Relaxed structures from a DFT study of a Si vacancy near the interface of pseudomorphic Si0.5Ge0.5 on Si(001)

They can include metastable forms and reference structures, such as a clean host or a free molecule. Learned potentials proposed many of the starting structures, and made any amorphous part.

A periodic cell (Ge60Si179, charge -1, net moment 1 μB), relaxed in r2SCAN:
239
Lattice="12.174 0 0 0 12.174 0 0 0 33.1968" pbc="T T T"
Ge 7.904 0.594 0.695
Si 11.583 1.817 0.68
Si 3.04 3.021 0.735
Si 6.67 4.265 0.676
Ge 10.338 5.47 0.671
Ge 1.828 6.67 0.72
Si 5.46 7.963 0.692
Ge 9.109 9.159 0.704
Ge 0.621 10.31 0.705
Si 4.264 11.571 0.731
Ge 0.021 0.022 2.12
Si 3.651 1.209 2.12
Ge 7.249 2.454 2.116
Ge 10.993 3.629 2.107
Si 2.413 4.819 2.119
Ge 6.075 6.111 2.062
Ge 9.783 7.318 2.136
Si 1.226 8.499 2.132
Si 4.892 9.764 2.105
Si 8.478 10.962 2.133
Si 1.86 0.62 3.525
Si 5.444 1.798 3.529
Ge 9.124 3.049 3.533
Si 0.623 4.265 3.529
Ge 4.228 5.482 3.51
Ge 7.898 6.738 3.54
Si 11.632 7.887 3.528
Ge 3.055 9.155 3.52
Si 6.68 10.369 3.523
Ge 10.314 11.562 3.519
Si 6.082 0.007 4.917
Si 0.023 6.074 4.9
Si 3.65 7.314 4.915
Si 7.289 8.574 4.915
Ge 10.993 9.711 4.921
Si 2.468 11.013 4.919
Ge 9.723 1.221 5.005
Ge 1.223 2.437 4.954
Ge 4.864 3.628 4.956
Ge 8.497 4.882 4.978
Si 7.85 0.631 6.349
Ge 1.845 6.675 6.325
Ge 5.476 7.916 6.309
Ge 9.124 9.111 6.346
Si 4.267 11.609 6.297
Si 11.574 1.831 6.39
Si 3.037 3.068 6.377
Si 6.687 4.233 6.371
Ge 10.394 5.493 6.364
Ge 0.645 10.434 6.35
Si 7.265 2.432 7.742
Si 10.993 3.644 7.745
Ge 4.859 9.792 7.722
Si 0.012 0.058 7.803
Ge 3.658 1.232 7.763
Si 2.467 4.865 7.761
Ge 6.087 6.065 7.776
Si 9.724 7.297 7.778
Ge 1.209 8.54 7.753
Ge 8.558 11.012 7.755
Ge 9.133 3.04 9.105
Si 7.927 6.713 9.15
Si 1.822 0.643 9.185
Si 5.482 1.886 9.169
Ge 0.635 4.26 9.175
Si 4.246 5.46 9.171
Ge 11.533 7.925 9.2
Ge 3.039 9.172 9.199
Ge 6.707 10.386 9.178
Si 10.393 11.583 9.176
Ge 6.111 0.085 10.597
Ge 9.761 1.228 10.595
Si 1.273 2.445 10.6
Si 4.83 3.662 10.567
Ge 8.524 4.894 10.551
Si 0.049 6.1 10.582
Ge 3.666 7.283 10.602
Ge 7.325 8.516 10.597
Si 10.929 9.778 10.577
Si 2.407 11.02 10.558
Si 7.943 0.646 12.024
Ge 11.629 1.868 12.033
Si 3.049 3.073 12.002
Ge 6.665 4.25 11.98
Ge 10.393 5.517 11.972
Si 1.829 6.668 11.996
Si 5.492 7.909 11.994
Si 9.145 9.203 11.987
Ge 0.596 10.39 11.967
Ge 4.217 11.626 11.975
Si 12.166 0.01 13.416
Si 3.638 1.27 13.39
Si 7.343 2.452 13.393
Si 2.441 4.888 13.409
Ge 6.061 6.108 13.443
Ge 9.737 7.363 13.396
Ge 1.229 8.511 13.381
Ge 4.875 9.748 13.368
Si 8.567 11.008 13.369
Ge 11.008 3.738 13.497
Ge 1.825 0.611 14.799
Ge 5.488 1.848 14.786
Si 9.114 3.097 14.793
Si 4.214 5.488 14.84
Si 7.938 6.68 14.788
Ge 3.063 9.109 14.848
Ge 6.739 10.397 14.769
Si 10.36 11.581 14.774
Si 0.686 4.406 14.896
Ge 11.569 7.988 14.873
Si 6.067 0.009 16.199
Ge 9.72 1.242 16.161
Ge 1.223 2.498 16.212
Si 4.882 3.69 16.189
Si 8.559 4.899 16.181
Ge 7.36 8.514 16.169
Si 10.977 9.845 16.232
Si 3.664 7.286 16.267
Ge 2.344 10.917 16.306
Ge 0.151 6.263 16.423
Si 6.723 4.283 17.538
Si 5.525 7.899 17.535
Si 7.881 0.603 17.558
Si 11.548 1.844 17.577
Si 3.086 3.086 17.581
Si 10.364 5.513 17.59
Si 9.171 9.155 17.559
Si 4.263 11.554 17.568
Si 0.548 10.165 17.763
Si 2.024 7.024 17.959
Si 3.647 1.218 18.918
Si 7.299 2.441 18.904
Si 10.953 3.669 18.929
Si 6.107 6.083 18.922
Si 9.774 7.344 18.939
Si 4.837 9.684 18.889
Si 8.492 10.95 18.913
Si 12.135 12.149 18.878
Si 2.476 4.916 18.954
Si 2.885 8.805 19.921
Si 11.692 8.017 20.118
Si 1.796 0.558 20.234
Si 5.482 1.8 20.269
Si 9.123 3.042 20.273
Si 0.624 4.267 20.272
Si 4.314 5.415 20.311
Si 7.933 6.7 20.268
Si 6.663 10.306 20.261
Si 10.321 11.567 20.272
Si 2.356 10.751 21.41
Si 12.171 6.154 21.55
Si 9.711 1.208 21.629
Si 1.209 2.401 21.607
Si 8.525 4.87 21.629
Si 3.639 7.27 21.572
Si 7.291 8.502 21.63
Si 10.932 9.7 21.579
Si 6.062 12.13 21.611
Si 4.894 3.598 21.657
Si 1.818 6.671 22.949
Si 0.59 10.306 22.921
Si 4.18 11.453 22.86
Si 7.886 0.581 22.983
Si 11.554 1.809 22.975
Si 3.03 3.006 22.975
Si 6.71 4.239 23
Si 10.372 5.486 22.951
Si 5.451 7.894 22.959
Si 9.122 9.114 22.971
Si 3.617 1.132 24.273
Si 7.299 2.405 24.349
Si 10.953 3.648 24.324
Si 2.42 4.847 24.323
Si 6.068 6.071 24.332
Si 9.733 7.288 24.331
Si 1.206 8.499 24.312
Si 4.843 9.715 24.312
Si 8.509 10.932 24.338
Si -0.001 12.139 24.306
Si 1.812 0.58 25.681
Si 5.445 1.773 25.66
Si 9.132 3.024 25.696
Si 0.6 4.246 25.695
Si 4.243 5.454 25.69
Si 7.902 6.678 25.69
Si 11.56 7.898 25.691
Si 3.024 9.109 25.684
Si 6.672 10.328 25.683
Si 10.346 11.541 25.685
Si 1.212 2.416 27.048
Si 4.85 3.612 27.034
Si 3.636 7.285 27.05
Si 9.743 1.196 27.056
Si 8.51 4.849 27.056
Si 12.165 6.074 27.059
Si 7.288 8.504 27.05
Si 10.949 9.722 27.059
Si 2.424 10.936 27.05
Si 6.072 12.151 27.05
Si 7.903 0.592 28.41
Si 11.566 1.81 28.421
Si 3.034 3.027 28.417
Si 6.679 4.228 28.407
Si 10.336 5.463 28.421
Si 1.816 6.686 28.424
Si 5.463 7.89 28.411
Si 9.114 9.119 28.417
Si 0.603 10.338 28.419
Si 4.248 11.549 28.417
Si 3.644 1.203 29.784
Si 7.293 2.412 29.785
Si 10.955 3.638 29.785
Si 2.433 4.859 29.783
Si 6.069 6.06 29.773
Si 9.721 7.291 29.782
Si 1.211 8.518 29.786
Si 4.86 9.719 29.772
Si 8.512 10.949 29.784
Si 0.008 12.165 29.788
Si 9.124 3.027 31.144
Si 0.613 4.245 31.148
Si 7.888 6.682 31.142
Si 11.551 7.91 31.137
Si 6.677 10.339 31.14
Si 10.348 11.564 31.139
Si 1.832 0.597 31.164
Si 5.461 1.817 31.155
Si 4.253 5.468 31.16
Si 3.043 9.124 31.15
Si 9.762 1.214 32.514
Si 1.232 2.429 32.53
Si 4.844 3.64 32.533
Si 8.482 4.847 32.498
Si 0.001 6.084 32.483
Si 3.665 7.31 32.518
Si 7.273 8.513 32.504
Si 10.95 9.74 32.494
Si 2.469 10.951 32.527
Si 6.053 12.157 32.51

A periodic cell (Ge60Si179), relaxed in r2SCAN:
239
Lattice="12.174 0 0 0 12.174 0 0 0 33.1968" pbc="T T T"
Ge 7.908 0.596 0.702
Si 11.589 1.819 0.686
Si 3.042 3.024 0.741
Si 6.673 4.267 0.683
Ge 10.345 5.473 0.678
Ge 1.832 6.673 0.725
Si 5.464 7.966 0.699
Ge 9.115 9.162 0.712
Ge 0.625 10.312 0.709
Si 4.265 11.573 0.736
Ge 0.023 0.021 2.12
Si 3.65 1.209 2.12
Ge 7.249 2.454 2.117
Ge 10.995 3.63 2.108
Si 2.413 4.819 2.12
Ge 6.073 6.111 2.063
Ge 9.784 7.318 2.138
Si 1.226 8.499 2.133
Si 4.89 9.764 2.106
Si 8.479 10.962 2.135
Si 1.86 0.616 3.521
Si 5.442 1.794 3.523
Ge 9.126 3.044 3.527
Si 0.625 4.26 3.527
Ge 4.227 5.479 3.507
Ge 7.898 6.732 3.533
Si 11.634 7.882 3.526
Ge 3.054 9.152 3.517
Si 6.679 10.364 3.517
Ge 10.316 11.558 3.515
Si 6.077 0 4.904
Ge 1.221 2.43 4.948
Ge 4.859 3.622 4.946
Si 0.023 6.067 4.895
Si 3.645 7.308 4.908
Si 7.284 8.565 4.902
Ge 10.99 9.703 4.913
Si 2.461 11.007 4.911
Ge 9.723 1.214 4.994
Ge 8.496 4.875 4.967
Si 7.847 0.618 6.327
Ge 10.393 5.478 6.349
Ge 1.843 6.664 6.318
Ge 5.472 7.908 6.294
Ge 9.119 9.092 6.327
Ge 0.641 10.421 6.34
Si 4.261 11.602 6.281
Si 11.572 1.818 6.378
Si 3.034 3.059 6.367
Si 6.684 4.223 6.352
Ge 3.656 1.22 7.747
Si 7.26 2.417 7.713
Si 10.987 3.628 7.729
Ge 1.201 8.527 7.742
Ge 4.848 9.783 7.7
Ge 8.547 10.992 7.723
Si 0.004 0.042 7.788
Si 2.462 4.852 7.751
Ge 6.08 6.053 7.752
Si 9.719 7.279 7.757
Si 5.486 1.871 9.144
Ge 9.122 3.015 9.077
Si 7.921 6.69 9.118
Ge 6.695 10.377 9.145
Si 10.375 11.555 9.143
Si 1.818 0.624 9.161
Ge 0.626 4.243 9.157
Si 4.247 5.444 9.153
Ge 11.522 7.906 9.181
Ge 3.035 9.156 9.18
Si 4.837 3.642 10.541
Ge 8.501 4.864 10.516
Ge 7.312 8.5 10.545
Si 2.408 11.004 10.536
Ge 6.117 0.074 10.573
Ge 9.731 1.189 10.556
Si 1.264 2.421 10.572
Si 0.027 6.078 10.562
Ge 3.661 7.265 10.578
Si 10.913 9.759 10.551
Ge 10.358 5.485 11.935
Si 9.111 9.191 11.944
Ge 0.588 10.37 11.928
Ge 4.227 11.616 11.943
Si 7.934 0.628 12.023
Ge 11.6 1.818 11.966
Si 3.054 3.046 11.957
Ge 6.664 4.218 11.971
Si 1.818 6.64 11.959
Si 5.502 7.881 11.954
Ge 9.656 7.336 13.333
Ge 1.217 8.489 13.329
Ge 4.921 9.738 13.308
Si 3.653 1.26 13.358
Si 7.33 2.426 13.408
Ge 10.952 3.661 13.415
Si 2.431 4.847 13.355
Ge 6.048 6.085 13.419
Si 8.564 10.98 13.363
Si 12.158 12.162 13.376
Ge 1.821 0.626 14.735
Ge 11.507 7.93 14.747
Ge 3.096 9.099 14.738
Ge 5.469 1.835 14.803
Si 9.109 3.064 14.804
Si 0.641 4.272 14.756
Si 4.193 5.466 14.793
Si 7.897 6.669 14.801
Ge 6.742 10.378 14.782
Si 10.371 11.552 14.752
Ge 9.732 1.196 16.17
Ge 1.217 2.468 16.202
Si 4.853 3.699 16.188
Si 8.534 4.88 16.186
Ge 0.025 6.097 16.169
Si 3.623 7.288 16.179
Ge 7.314 8.496 16.221
Si 10.97 9.757 16.165
Ge 2.425 10.931 16.174
Si 6.062 12.164 16.215
Si 6.696 4.29 17.543
Si 1.727 7.052 17.547
Si 0.693 10.007 17.528
Si 7.883 0.583 17.571
Si 11.593 1.714 17.584
Si 3.035 3.174 17.582
Si 10.375 5.45 17.567
Si 5.414 7.918 17.573
Si 9.196 9.118 17.576
Si 4.232 11.577 17.584
Si 3.618 1.274 18.916
Si 7.296 2.442 18.904
Si 10.987 3.598 18.92
Si 2.395 5.099 18.895
Si 6.141 6.127 18.925
Si 9.984 7.351 18.946
Si 8.464 10.911 18.926
Si 0.042 11.953 18.886
Si 4.632 9.681 18.954
Si 1.802 0.573 20.263
Si 5.464 1.837 20.271
Si 9.136 3.036 20.269
Si 0.632 4.296 20.265
Si 4.275 5.528 20.278
Si 8.036 6.739 20.257
Si 11.936 8.018 20.316
Si 2.679 9.013 20.321
Si 6.576 10.297 20.264
Si 10.334 11.516 20.269
Si 9.745 1.198 21.616
Si 1.216 2.434 21.606
Si 4.859 3.67 21.623
Si 8.543 4.881 21.62
Si 7.307 8.517 21.628
Si 6.065 12.162 21.618
Si 0.036 6.103 21.661
Si 3.623 7.317 21.664
Si 10.991 9.725 21.653
Si 2.4 10.937 21.655
Si 7.91 0.594 22.973
Si 11.563 1.836 22.982
Si 3.04 3.033 22.984
Si 6.699 4.272 22.975
Si 10.354 5.493 22.996
Si 5.48 7.916 22.996
Si 9.136 9.123 22.992
Si 0.592 10.38 23.047
Si 4.254 11.549 22.992
Si 1.843 6.662 23.052
Si 3.648 1.21 24.348
Si 7.306 2.433 24.331
Si 8.527 10.957 24.35
Si 12.164 0.032 24.384
Si 10.96 3.658 24.351
Si 2.442 4.836 24.387
Si 6.084 6.082 24.354
Si 9.735 7.305 24.363
Si 1.216 8.522 24.369
Si 4.876 9.737 24.36
Si 1.829 0.621 25.727
Si 5.481 1.822 25.701
Si 9.128 3.043 25.705
Si 0.603 4.253 25.731
Si 4.27 5.463 25.728
Si 7.908 6.691 25.721
Si 11.561 7.916 25.727
Si 3.047 9.129 25.72
Si 6.703 10.346 25.717
Si 10.337 11.576 25.728
Si 6.088 0.001 27.072
Si 9.731 1.225 27.087
Si 1.218 2.438 27.094
Si 4.881 3.639 27.082
Si 8.521 4.862 27.078
Si 12.171 6.088 27.086
Si 3.652 7.298 27.076
Si 7.303 8.519 27.08
Si 10.951 9.745 27.084
Si 2.437 10.96 27.076
Si 7.904 0.612 28.443
Si 11.565 1.825 28.446
Si 3.05 3.046 28.445
Si 6.7 4.25 28.447
Si 10.345 5.474 28.443
Si 1.827 6.698 28.443
Si 5.475 7.906 28.436
Si 9.125 9.132 28.445
Si 0.611 10.354 28.436
Si 4.262 11.567 28.435
Si 0.009 0.002 29.805
Si 3.652 1.217 29.802
Si 7.299 2.427 29.816
Si 10.959 3.65 29.808
Si 2.443 4.875 29.804
Si 6.082 6.08 29.8
Si 9.73 7.301 29.802
Si 1.218 8.531 29.799
Si 4.868 9.735 29.789
Si 8.516 10.961 29.805
Si 11.561 7.917 31.149
Si 1.836 0.606 31.174
Si 5.465 1.827 31.175
Si 9.132 3.036 31.166
Si 0.621 4.255 31.162
Si 4.262 5.481 31.176
Si 7.899 6.695 31.163
Si 3.049 9.134 31.16
Si 6.683 10.349 31.157
Si 10.353 11.571 31.155
Si 9.767 1.219 32.527
Si 1.236 2.434 32.538
Si 4.846 3.648 32.545
Si 8.486 4.855 32.512
Si 0.007 6.091 32.493
Si 3.669 7.32 32.527
Si 7.278 8.523 32.518
Si 10.954 9.745 32.504
Si 2.471 10.957 32.534
Si 6.056 12.163 32.522

A periodic cell (Ge60Si179), relaxed in r2SCAN:
239
Lattice="12.174 0 0 0 12.174 0 0 0 33.1968" pbc="T T T"
Ge 7.91 0.59 0.697
Si 11.591 1.813 0.682
Si 3.045 3.018 0.737
Si 6.675 4.261 0.678
Ge 10.347 5.466 0.673
Ge 1.834 6.666 0.722
Si 5.465 7.959 0.694
Ge 9.118 9.156 0.707
Ge 0.628 10.305 0.706
Si 4.268 11.567 0.732
Ge 0.027 0.015 2.116
Si 3.653 1.203 2.116
Ge 7.252 2.448 2.112
Ge 10.998 3.624 2.104
Si 2.416 4.813 2.117
Ge 6.075 6.105 2.058
Ge 9.786 7.311 2.134
Si 1.228 8.492 2.13
Si 4.892 9.757 2.101
Si 8.482 10.956 2.129
Si 1.864 0.609 3.518
Si 5.446 1.788 3.519
Ge 9.128 3.037 3.522
Si 0.628 4.253 3.524
Ge 4.232 5.472 3.504
Ge 7.9 6.724 3.53
Si 11.635 7.873 3.522
Ge 3.057 9.144 3.513
Si 6.683 10.357 3.512
Ge 10.32 11.55 3.509
Ge 1.225 2.422 4.944
Ge 4.866 3.615 4.944
Si 0.025 6.059 4.892
Si 3.648 7.301 4.905
Si 7.287 8.558 4.898
Ge 10.992 9.695 4.907
Si 2.467 10.998 4.907
Si 6.081 12.167 4.898
Ge 9.726 1.206 4.987
Ge 8.498 4.867 4.965
Si 7.851 0.611 6.321
Ge 10.394 5.471 6.348
Ge 1.845 6.655 6.314
Ge 5.475 7.9 6.29
Ge 9.12 9.085 6.323
Ge 0.643 10.412 6.332
Si 4.269 11.591 6.277
Si 11.575 1.81 6.371
Si 3.041 3.052 6.362
Si 6.689 4.213 6.355
Ge 3.664 1.212 7.739
Si 7.269 2.404 7.713
Si 10.989 3.618 7.725
Si 2.465 4.843 7.746
Ge 6.084 6.047 7.749
Ge 1.206 8.52 7.736
Ge 4.858 9.774 7.702
Ge 8.548 10.987 7.719
Si 0.004 0.032 7.778
Si 9.721 7.274 7.755
Si 1.822 0.615 9.143
Si 5.496 1.847 9.141
Ge 9.13 3.005 9.081
Si 4.251 5.432 9.146
Si 7.923 6.687 9.12
Si 10.373 11.552 9.136
Ge 0.628 4.232 9.152
Ge 11.526 7.903 9.176
Ge 3.04 9.147 9.174
Ge 6.705 10.366 9.153
Si 4.847 3.622 10.523
Ge 8.507 4.861 10.512
Si 10.91 9.758 10.542
Si 2.412 11.002 10.521
Ge 6.115 0.052 10.588
Ge 9.737 1.179 10.564
Si 1.263 2.401 10.557
Si 0.034 6.074 10.551
Ge 3.667 7.254 10.57
Ge 7.329 8.493 10.562
Si 3.064 3.011 11.925
Ge 10.367 5.487 11.932
Ge 0.581 10.396 11.902
Si 7.938 0.612 12.031
Ge 11.61 1.809 11.974
Ge 6.665 4.209 11.958
Si 1.824 6.634 11.951
Si 5.502 7.873 11.956
Si 9.136 9.181 11.966
Ge 4.214 11.591 11.955
Si 2.452 4.808 13.303
Ge 1.202 8.514 13.279
Ge 4.885 9.702 13.332
Si 3.65 1.244 13.361
Si 7.337 2.427 13.398
Ge 10.969 3.67 13.405
Ge 6.063 6.077 13.409
Ge 9.702 7.326 13.365
Si 8.561 10.963 13.378
Si 12.161 12.156 13.394
Si 0.673 4.294 14.732
Ge 1.83 0.61 14.763
Ge 5.472 1.845 14.792
Si 9.127 3.067 14.786
Si 4.183 5.458 14.763
Si 7.913 6.657 14.796
Ge 11.587 7.91 14.786
Ge 3.033 9.046 14.767
Ge 6.712 10.361 14.78
Si 10.371 11.529 14.775
Si 6.067 0.003 16.196
Ge 9.747 1.208 16.16
Ge 1.249 2.499 16.189
Si 4.88 3.72 16.177
Si 8.647 4.902 16.172
Ge 0.458 6.192 16.184
Si 3.282 7.125 16.157
Ge 7.188 8.443 16.199
Si 10.936 9.72 16.189
Ge 2.416 10.906 16.201
Si 6.752 4.311 17.52
Si 10.572 5.506 17.514
Si 5.21 7.832 17.527
Si 7.892 0.597 17.554
Si 11.604 1.776 17.568
Si 3.035 3.276 17.594
Si 9.1 9.09 17.555
Si 0.626 10.125 17.596
Si 4.243 11.616 17.57
Si 3.625 1.331 18.9
Si 7.305 2.456 18.887
Si 10.999 3.638 18.908
Si 6.05 6.099 18.903
Si 9.789 7.271 18.895
Si 4.814 9.733 18.901
Si 8.511 10.934 18.904
Si 0.034 12.064 18.902
Si 2.338 5.203 18.956
Si 1.321 8.191 18.958
Si 9.139 3.053 20.248
Si 7.917 6.694 20.234
Si 6.676 10.32 20.249
Si 1.829 0.61 20.257
Si 5.476 1.85 20.26
Si 0.62 4.288 20.289
Si 4.245 5.501 20.302
Si 11.588 7.875 20.298
Si 3.028 9.105 20.298
Si 10.351 11.543 20.259
Si 9.743 1.215 21.607
Si 1.222 2.433 21.627
Si 4.857 3.653 21.641
Si 8.511 4.87 21.616
Si 7.317 8.512 21.62
Si 10.969 9.73 21.631
Si 2.43 10.959 21.632
Si 6.078 12.168 21.6
Si 12.147 6.067 21.685
Si 3.684 7.317 21.682
Si 7.911 0.601 22.964
Si 11.56 1.828 22.982
Si 3.039 3.034 22.998
Si 6.692 4.262 22.989
Si 10.317 5.467 23.017
Si 1.829 6.692 23.006
Si 5.511 7.915 23.018
Si 9.138 9.122 22.987
Si 0.609 10.352 22.996
Si 4.266 11.561 22.983
Si 7.305 2.424 24.339
Si 8.523 10.956 24.341
Si 12.17 0.005 24.352
Si 3.654 1.208 24.352
Si 10.945 3.64 24.361
Si 2.434 4.863 24.361
Si 6.099 6.08 24.368
Si 9.73 7.303 24.366
Si 1.218 8.523 24.358
Si 4.882 9.745 24.357
Si 1.825 0.608 25.711
Si 5.482 1.819 25.708
Si 9.124 3.028 25.718
Si 0.603 4.258 25.716
Si 4.264 5.47 25.717
Si 7.916 6.689 25.733
Si 11.564 7.912 25.718
Si 3.05 9.13 25.71
Si 6.704 10.35 25.716
Si 10.344 11.565 25.712
Si 9.737 1.209 27.084
Si 1.219 2.434 27.075
Si 4.876 3.643 27.075
Si 8.525 4.856 27.083
Si 12.173 6.085 27.079
Si 3.652 7.3 27.071
Si 7.303 8.52 27.081
Si 10.953 9.739 27.077
Si 2.436 10.955 27.07
Si 6.09 12.172 27.076
Si 7.91 0.603 28.443
Si 11.57 1.821 28.438
Si 3.048 3.04 28.435
Si 6.698 4.249 28.443
Si 10.35 5.469 28.442
Si 1.828 6.696 28.437
Si 5.475 7.905 28.433
Si 9.127 9.129 28.442
Si 0.612 10.349 28.431
Si 4.261 11.563 28.432
Si 3.652 1.213 29.796
Si 7.301 2.423 29.81
Si 10.964 3.644 29.803
Si 2.443 4.869 29.796
Si 6.082 6.077 29.796
Si 9.732 7.297 29.798
Si 1.219 8.526 29.795
Si 4.867 9.731 29.787
Si 8.52 10.955 29.805
Si 0.013 12.172 29.799
Si 11.563 7.912 31.146
Si 1.839 0.601 31.171
Si 5.467 1.822 31.169
Si 9.134 3.031 31.16
Si 0.624 4.249 31.157
Si 4.262 5.475 31.17
Si 7.901 6.69 31.159
Si 3.049 9.129 31.157
Si 6.684 10.342 31.154
Si 10.358 11.567 31.151
Si 9.769 1.215 32.522
Si 1.239 2.429 32.535
Si 4.848 3.643 32.54
Si 8.489 4.85 32.507
Si 0.009 6.085 32.489
Si 3.669 7.313 32.523
Si 7.279 8.517 32.515
Si 10.958 9.74 32.5
Si 2.473 10.952 32.531
Si 6.058 12.158 32.518
